Co₃MnSi₄ (space group R3, #146) was studied in r2SCAN + spin-orbit coupling, where its magnetic anisotropy constant equals -0.081 MJ/m³ and its magnetic anisotropy energy equals -0.011 meV per magnetic atom.
Pd12Pt3Ag (space group P4/mmm) was studied in r2SCAN + spin-orbit coupling, where its magnetic anisotropy constant equals -0.14 MJ/m³ and its magnetic anisotropy energy equals -0.014 meV per magnetic atom.
Within r2SCAN + spin-orbit coupling, ZrCoNi (space group Imma) is found to have a magnetic anisotropy constant of 0.10 MJ/m³ and a magnetic anisotropy energy of 0.027 meV per magnetic atom.
Within r2SCAN + spin-orbit coupling, rhombohedral F₃Fe is found to have a magnetic anisotropy constant of -0.0089 MJ/m³ and a magnetic anisotropy energy of -0.0029 meV per magnetic atom.
Within r2SCAN + spin-orbit coupling, CuInV4S8 (space group I-4m2) is found to have a magnetic anisotropy constant of 0.018 MJ/m³ and a magnetic anisotropy energy of 0.0072 meV per magnetic atom.
BeK₂Se₄V (space group Fddd, #70) was studied in r2SCAN + spin-orbit coupling, where its magnetic anisotropy constant equals 0.061 MJ/m³ and its magnetic anisotropy energy equals 0.081 meV per magnetic atom.
GeKSe₃V (space group P2₁/m, #11) was studied in r2SCAN + spin-orbit coupling, where its magnetic anisotropy constant equals 0.036 MJ/m³ and its magnetic anisotropy energy equals 0.034 meV per magnetic atom.
Within r2SCAN + spin-orbit coupling, Cr₅FeV₆ (space group Immm, #71) is found to have a magnetic anisotropy constant of 0.031 MJ/m³, a magnetic anisotropy energy of 0.0024 meV per magnetic atom, a magnetic anisotropy field of 0.37 T, a magnetic hardness parameter of 0.94 and a bound on the energy product of 9 kJ/m³.